Simulation summary

DFT (PBEsol) gives C randomly substituted for Si in zirconium disilicide in No. 63 (5.9 defects per 100 lattice sites, i.e. 9% of the Si sublattice) a typical nearest-neighbor distance d(C–C) of 3.87 Å, a typical separation of C from its nearest Zr neighbour of 2.46 Å, a typical separation of C from its nearest Si neighbour of 2.02 Å, a typical nearest-neighbor distance d(Zr–Zr) of 3.50 Å, a typical separation of Zr from its nearest Si neighbour of 2.66 Å and a typical nearest-neighbor distance d(Si–Si) of 2.44 Å.